Computed values

Compound; Symmetry; Theory; Mean bond length at the P site for 2-fold coordination [Å]
Al2B4P5N; C222; DFT (r2SCAN); 2.003